{"formula": "CuAu-ordered In0.5Ga0.5P", "sg": "P-4m2", "case": "zinc atom occupying a gallium lattice site (Zn_Ga)", "xc": "r2SCAN, against HSE06's band edges", "defect's deepest level, from the nearer band edge [eV]": 0.05, "Zn's acceptor level above the valence-band top [eV]": 0.05}
{"formula": "CoBe16Sn7Ge8As32", "sg": "P-4", "xc": "DFT (r2SCAN)", "formation energy [eV per atom]": -0.21}
{"formula": "titanium gallium silicide (Ti4GaSi7)", "sg": "I-4m2", "case": "(105) slab", "xc": "DFT (r2SCAN)", "surface energy [J/m²]": 1.83}
{"formula": "Sr7SnNb16O32", "sg": "Cm", "xc": "r2SCANh", "calculated band gap with spin-orbit coupling [eV]": 1.00, "density [g/cm³]": 6.08, "energy above competing phases [meV/atom]": 36}
{"formula": "Sc3In2Ga intermetallic", "sg": "P4/mmm", "xc": "DFT (r2SCAN)", "elongation of the equilibrium shape": 1.18, "flatness of the equilibrium shape": 1, "mean surface energy of the equilibrium shape [J/m²]": 1.13, "formation energy of a 5 nm particle [eV per atom]": -0.384, "sphericity of the equilibrium shape": 0.91}
{"formula": "zinc tantalum oxide (Zn3Ta2O8)", "sg": "C2/c", "xc": "G0W0@r2SCAN (with r2SCAN's spin-orbit coupling added)", "calculated least direct gap by G0W0 with spin-orbit coupling [eV]": 5.90, "calculated excess of the least direct gap over the band gap by G0W0 with spin-orbit coupling [eV]": 0.03}
{"formula": "Fe2Co5", "sg": "C2/m", "xc": "DFT (r2SCAN)", "volume [Å³ per atom]": 11.2}
{"formula": "trechmannite AgAsS2", "experiment": "AgAsS2 (phase not stated): smallest direct gap = 2.14 eV (293 K, photoconductivity spectral maximum)", "xc": "hybrid DFT (HSE06)", "calculated least direct gap [eV]": 2.48}
{"formula": "Mg8Be7GeTe16", "sg": "I-4", "case": "(100) surface", "xc": "DFT (r2SCAN)", "surface energy [J/m²]": 0.33}
{"formula": "Mg2Ni4C", "sg": "I41/amd", "xc": "DFT (PBEsol)", "density [g/cm³]": 6.10, "energy above competing phases [meV/atom]": 37, "states at Fermi level [per eV per atom]": 0.56}
{"formula": "Si19Te8", "sg": "R3c", "xc": "DFT (r2SCAN)", "formation energy [eV per atom]": 0.05}
{"formula": "Ca2MnPt2", "sg": "Immm", "case": "(112) surface", "xc": "DFT (r2SCAN)", "surface energy [J/m²]": 1.01}
{"formula": "Hf6Rh7Al16", "sg": "Fm-3m", "xc": "DFT (PBEsol)", "density [g/cm³]": 8.16, "energy above competing phases [meV/atom]": -31, "states at Fermi level [per eV per atom]": 0.57}
{"formula": "Mg2SnGeP4", "sg": "I-4", "xc": "r2SCAN+rVV10, without spin-orbit coupling, over all directions", "electron effective mass [electron masses]": 0.55}
{"formula": "La4Ni2Ru intermetallic", "sg": "I-42d", "xc": "r2SCAN+rVV10", "bulk modulus [GPa]": 55}
{"formula": "Cu2AgPTe4", "sg": "I-42m", "case": "(105) slab", "xc": "r2SCAN+rVV10", "surface energy [J/m²]": 0.50}